Compound	System	Functional	Remark	Initial-state In 1s binding-energy shift (relative to its element's mean in the defect-free film) [eV]	Initial-state In 1s binding-energy shift (relative to the same atom without the defect) [eV]
amorphous InGaZnO4	In atom (bonded to 5 O; 3.70 Å from the defect) at an O vacancy (charge +2; the missing O was bonded to 1 In and 2 Zn; nearest metals In at 2.2 Å, Zn at 2.4 Å, Zn at 2.5 Å, Ga at 2.7 Å and Ga at 2.8 Å)	r2SCAN meta-GGA	not checked against measurements; a learned potential made the glass; without the cell's charged background, about 0.2 eV higher per unit of positive charge; with the core hole its sign may differ	0.36	0.29